First-principles data

[HSE06 hybrid DFT] 4H-SiC, N_{i} defect, 4H polytype, charge 0, spin 1/2, about Cs symmetry, nucleus: C with 4 Si at 1.85 to 1.90 Å, 2.78 Å from the atom with the most spin, mean of 4 alike: ¹³C hyperfine tensor eigenvalue with the smallest absolute value = 14.1 MHz, ¹³C hyperfine principal value A2 (intermediate in magnitude) = 14.3 MHz, largest-magnitude principal component of the carbon-13 HFC tensor = 22.2 MHz, core-polarization contribution to the ¹³C isotropic hyperfine coupling constant = -2.16 MHz
[HSE06 hybrid DFT] C [Fd-3m], H_{i}-C_{i} associate, charge 0, spin 1/2, about Cs symmetry, nucleus: C with 3 C at 1.32 to 1.42 Å, part of the defect and with the most spin: ¹³C hyperfine tensor eigenvalue with the smallest absolute value = 7.26 MHz, ¹³C hyperfine principal value A2 (intermediate in magnitude) = 9.09 MHz, largest-magnitude principal component of the carbon-13 HFC tensor = 247 MHz, core-polarization contribution to the ¹³C isotropic hyperfine coupling constant = -94.6 MHz